Calculated properties

Cu2SnBi (space group P-6m2) / PET-MAD-S 1.6 (machine-learned potential) / bulk elastic modulus 81 GPa
LaCd3 (space group Fm-3m) / DFT (PBEsol) / ΔEf -0.33 eV atom⁻¹
tetragonal Sr2Zn2In4SnPb (space group P4mm, tetragonal), (1,1) superlattice / GAM (remark: doubtful: the k-mesh, or the interpolation on it, may be too coarse) / mean density of states in a window of roughly ±0.4 eV centred on EF 0.379 states/eV per atom
Ir2Co2SiGe (space group P4mm), 1 + 1 superlattice / DFT-LDA (remark: doubtful: it includes the strain energy of another functional's geometry) / ΔEf -0.25 eV atom⁻¹
tetragonal CeCoSiH (space group P4/nmm, tetragonal) / SCAN / mean density of states in a window of roughly ±0.4 eV centred on EF 2.404 states/eV per atom
HfFeIr2Co2Al2 (space group P-4m2) / MACE-MPA-0 (machine-learned potential) / bulk elastic modulus 209 GPa
orthorhombic SrLaCo (space group Cmcm, orthorhombic) / DFT (PBEsol) / volume 30.6 Å3/atom
HfSSe, nanosheet, bilayer, one layer rotated by 180°, Se directly above Hf / PBE0@PBE / conduction band minimum below the vacuum level 4.32 eV
Mo (space group Im-3m) / HSE06 hybrid DFT / bulk elastic modulus 288 GPa [experiment: bulk modulus = 261 GPa (bcc)]
orthorhombic ordered Ta0.5Nb0.5N (space group Pmma, orthorhombic), (1,1) superlattice / DFT (PBEsol) / volume 10.4 Å3/atom
hexagonal Mg2NiAl (space group P63/mmc, hexagonal) / DFT (PBEsol) / mean density of states in a window of roughly ±0.4 eV centred on EF 0.367 states/eV per atom
MgSnSbAs (space group Cc) / HSEsol / computed Eg 0.91 eV
tetragonal CrRu3Zn2 (space group P4/mmm, tetragonal) / r2SCAN meta-GGA / mean density of states in a window of roughly ±0.4 eV centred on EF 0.910 states/eV per atom / DOS spin polarization near EF 19.26 % / largest local magnetic moment (spin contribution) 1.682 μ_B
monoclinic Sr2La2CoRh (space group C2/m, monoclinic), (2,2) superlattice / r2SCAN meta-GGA / mean interatomic distance between cobalt and its 2 nearest neighbouring atoms 2.516 Å / mean interatomic distance between rhodium and its 2 nearest neighbouring atoms 2.833 Å
rhombohedral NaRhSe2 (space group R-3m, rhombohedral) / DFT (PBEsol) / direction-averaged hole mass mh (harmonic mean) 1.498 m_e / arithmetic mean of the Voigt and Reuss shear moduli 27.89 GPa / E_VRH 72.05 GPa / stiffness matrix element C11 130.2 GPa / stiffness matrix element C12 44.89 GPa / stiffness matrix element C13 36.48 GPa
trigonal CaSn2Se3 (space group P-3m1, trigonal) / DFT-LDA (remark: doubtful: the gap is so narrow that the bands may be crossed or inverted) / computed Eg 0.10 eV
tetragonal MgSiAsP (space group P-4, tetragonal), (2,2) superlattice / PET-MAD-S 1.6 (machine-learned potential) / ΔEf -0.46 eV atom⁻¹
orthorhombic AgBi (space group Pmma, orthorhombic) / r2SCAN meta-GGA / lattice parameter a 5.774 Å / b-axis lattice constant 4.491 Å / lattice constant c 7.653 Å / mass density 10.61 g/cm3 / average nearest-neighbor distance 2.932 Å / mean interatomic distance between bismuth and its 12 nearest neighbouring atoms 3.427 Å
delta-Pd2Al3 / DFT (PBEsol) / volume 15.8 Å3/atom
orthorhombic ordered Fe3Al0.5Ga0.5 (space group Pmmn, orthorhombic), (2,2) superlattice / PBEsol+DMFT / computed Eg 0.00 eV
orthorhombic MgIrRuCoC (space group Pmmm, orthorhombic), (1,1) superlattice / DFT (PBEsol) / mean interatomic distance between iridium and its 2 nearest neighbouring atoms 2.004 Å
Zr4NiCo (space group I422) / DFT (PBEsol) / volume 17.6 Å3/atom
trigonal SrPbH2O2ClBr (space group P3m1, trigonal), (2,2) superlattice / r2SCAN meta-GGA / ΔEf -1.76 eV atom⁻¹
Zr2Mn2GaGeC2 (space group P-6m2), 1 + 1 superlattice / PET-OMat-S (machine-learned potential) / ΔEf -0.38 eV atom⁻¹
ZrTiSi (space group P4/nmm), 1 + 1 superlattice / PET-MAD-S 1.6 (machine-learned potential) / arithmetic mean of the Voigt and Reuss shear moduli 48.47 GPa / E_VRH 127.4 GPa / stiffness matrix element C11 134.2 GPa / stiffness matrix element C12 107.1 GPa / stiffness matrix element C13 70.46 GPa / stiffness matrix element C33 291.9 GPa
hexagonal SnAu (space group P6/mmm, hexagonal), (1,1) superlattice / WC / mean density of states in a window of roughly ±0.4 eV centred on EF 0.515 states/eV per atom
tetragonal MgZnC (space group P4/nmm, tetragonal), (1,1) superlattice / TM / strong optical absorption onset E_onset at 10 μm⁻¹ 2.366 eV / reflectivity R(λ = 589 nm) 32.43 % / real refractive index (589 nm) 3.611 / extinction coefficient at 589 nm 0.340 / real refractive index (193 nm) 2.161 / extinction coefficient at 193 nm 2.712
Sb2S2Te, nanosheet, 2L, parallel, top-layer S over bottom-layer Te / r2SCAN+rVV10 / VBM depth below vacuum 5.98 eV
Sc3B (space group R-3m) / DFT (PBEsol) / mass density 3.064 g/cm3 / average nearest-neighbor distance 2.606 Å / lattice parameter a 3.255 Å / lattice constant c 25.81 Å / mean interatomic distance between boron and its 6 nearest neighbouring atoms 2.390 Å
trigonal AgGaS2 (space group P3m1, trigonal) / r2SCAN meta-GGA / direction-averaged hole mass mh (harmonic mean) 0.562 m_e
trigonal ZnSnTe2 (space group P-3m1, trigonal), (3,3) superlattice / SG4 / volume 26.2 Å3/atom
hexagonal La2NiCuAs2 (space group P-6m2, hexagonal) / DFT (PBEsol) / stiffness matrix element C33 138.2 GPa / stiffness matrix element C44 50.34 GPa / Γ-point frequency of the computational cell's topmost phonon branch 242.0 cm^-1 / ν (Hill average) 0.288 / aggregate compressional wave velocity VP 4.722 km/s / vt (polycrystal) 2.575 km/s